According to r2SCAN+rVV10, MgBi2 [I4/mmm] has an electrons per atom (filled shells, Bi 6s) of 1.9, a band centre from the Fermi level (filled shells, Bi 6s) of -10.97 eV, an electrons per atom (filled shells, Bi 6p) of 3.6 and a band centre from the Fermi level (filled shells, Bi 6p) of -2.65 eV.

According to r²SCAN, Zr3NiPt2Ga2Al [Amm2] has an electrons per atom (filled shells, Ga 4s) of 1.2, a band centre from the Fermi level (filled shells, Ga 4s) of -7.06 eV, an electrons per atom (filled shells, Ga 4p) of 2.5, a band centre from the Fermi level (filled shells, Ga 4p) of -3.20 eV, an electrons per atom (filled shells, Al 3p) of 2.4 and a band centre from the Fermi level (filled shells, Al 3p) of -3.28 eV.

At the r2SCAN+rVV10 level, C11H9FN2O3 [P-1] shows an electrons per atom (filled shells, C 2p) of 2.6, a band centre from the valence band top (filled shells, C 2p) of -4.83 eV, an electrons per atom (filled shells, H 1s) of 0.6, a band centre from the valence band top (filled shells, H 1s) of -5.36 eV, an electrons per atom (filled shells, O 2p) of 4.4 and a band centre from the valence band top (filled shells, O 2p) of -4.61 eV.

At the r²SCAN level, CrRh8 [I4/mmm] shows an electrons per atom (filled shells, Cr 3d) of 4.9, a band centre from the Fermi level (filled shells, Cr 3d) of -2.29 eV, an electrons per atom (filled shells, Rh 4d) of 8.2 and a band centre from the Fermi level (filled shells, Rh 4d) of -3.05 eV.

According to r²SCAN, Hf3Pd3Sb4 [I-43d] has an electrons per atom (filled shells, Hf 5d) of 2.9, a band centre from the valence band top (filled shells, Hf 5d) of -2.31 eV, an electrons per atom (filled shells, Pd 4d) of 9.2, a band centre from the valence band top (filled shells, Pd 4d) of -3.92 eV, an electrons per atom (filled shells, Sb 5s) of 1.6 and a band centre from the valence band top (filled shells, Sb 5s) of -9.47 eV.

At the r2SCAN+rVV10 level, C28H22CuN8O6 [P-1] shows an electrons per atom (filled shells, Cu 3d) of 9.3, a band centre from the valence band top (filled shells, Cu 3d) of -2.33 eV, an electrons per atom (filled shells, C 2p) of 2.7, a band centre from the valence band top (filled shells, C 2p) of -5.19 eV, an electrons per atom (filled shells, O 2p) of 4.8 and a band centre from the valence band top (filled shells, O 2p) of -3.84 eV.

At the r2SCAN+rVV10 level, La8GeSb5 [I-4] shows an electrons per atom (filled shells, La 5d) of 2.2, a band centre from the Fermi level (filled shells, La 5d) of -2.05 eV, an electrons per atom (filled shells, La 4f) of 0.1, a band centre from the Fermi level (filled shells, La 4f) of -1.68 eV, an electrons per atom (filled shells, Ge 4s) of 1.4 and a band centre from the Fermi level (filled shells, Ge 4s) of -7.80 eV.

According to r2SCAN+U, Tl2U3WO12 [P-1] has an electrons per atom (filled shells, Tl 6s) of 1.9, a band centre from the valence band top (filled shells, Tl 6s) of -3.79 eV, an electrons per atom (filled shells, Tl 6p) of 0.4, a band centre from the valence band top (filled shells, Tl 6p) of -3.12 eV, an electrons per atom (filled shells, U 6d) of 1.6 and a band centre from the valence band top (filled shells, U 6d) of -4.01 eV.

At the r2SCAN+U+rVV10 level, Tl6MnBr8 [Fm-3m] shows an electrons per atom (filled shells, Tl 6s) of 1.9, a band centre from the valence band top (filled shells, Tl 6s) of -3.76 eV, an electrons per atom (filled shells, Tl 6p) of 0.8, an electrons per atom (filled shells, Mn 3d) of 5.2, a band centre from the valence band top (filled shells, Mn 3d) of -3.49 eV and an electrons per atom (filled shells, Br 4p) of 5.4.

According to r²SCAN, 8H-SiC [P63mc] has an electrons per atom (filled shells, Si 3p) of 2.0, an electrons per atom (filled shells, C 2p) of 3.8 and a band centre from the valence band top (filled shells, C 2p) of -3.65 eV.

According to r2SCAN+U, Ca3NiMnO6 [R-3c] has an electrons per atom (filled shells, Ni 3d) of 8.2, a band centre from the valence band top (filled shells, Ni 3d) of -2.82 eV, an electrons per atom (filled shells, Mn 3d) of 4.8, a band centre from the valence band top (filled shells, Mn 3d) of -3.70 eV, an electrons per atom (filled shells, O 2p) of 5.2 and a band centre from the valence band top (filled shells, O 2p) of -2.19 eV.

According to r2SCAN+rVV10, C10H8Br2CdCl2N2 [P2_1/c] has an electrons per atom (filled shells, N 2p) of 3.6, a band centre from the valence band top (filled shells, N 2p) of -4.36 eV, an electrons per atom (filled shells, H 1s) of 0.7, a band centre from the valence band top (filled shells, H 1s) of -6.10 eV, an electrons per atom (filled shells, Cd 4d) of 10 and a band centre from the valence band top (filled shells, Cd 4d) of -6.84 eV.

According to r²SCAN, ScZnAl [P63/mmc] has an electrons per atom (filled shells, Sc 3d) of 2.1, a band centre from the Fermi level (filled shells, Sc 3d) of -1.66 eV, an electrons per atom (filled shells, Zn 3d) of 9.9, a band centre from the Fermi level (filled shells, Zn 3d) of -7.49 eV, an electrons per atom (filled shells, Al 3p) of 3.0 and a band centre from the Fermi level (filled shells, Al 3p) of -2.56 eV.

At the r²SCAN level, LaPoF [P6_3/mmc] shows an electrons per atom (filled shells, La 5d) of 1.3, a band centre from the valence band top (filled shells, La 5d) of -2.96 eV, an electrons per atom (filled shells, La 4f) of 0.2, a band centre from the valence band top (filled shells, La 4f) of -2.42 eV, an electrons per atom (filled shells, Po 6p) of 4.5 and a band centre from the valence band top (filled shells, Po 6p) of -1.78 eV.

At the r²SCAN level, CoGaGe2 [Cmcm] shows an electrons per atom (filled shells, Co 3d) of 8.0, a band centre from the Fermi level (filled shells, Co 3d) of -2.26 eV, an electrons per atom (filled shells, Ga 4s) of 1.3, a band centre from the Fermi level (filled shells, Ga 4s) of -6.08 eV, an electrons per atom (filled shells, Ga 4p) of 1.8 and a band centre from the Fermi level (filled shells, Ga 4p) of -5.21 eV.

According to r²SCAN, Sc3Te2S2 [C2/m] has an electrons per atom (filled shells, S 3p) of 4.8 and a band centre from the Fermi level (filled shells, S 3p) of -4.82 eV.